First-principles data

* intermediate in the aqueous cleavage of the Si-H bond of Si(SiH3)3-H (a cluster model of silicon) by HF, 2 further explicit waters, etchant at 1 mol/L, associative path; at this point: adduct: B3LYP-D4/C-PCM length of the Si–H bond to the leaving group 1.506 Å, Si–F bond distance (new bond) 1.781 Å, angle θ between the newly formed bond and the bond to the leaving group (LG) 89 deg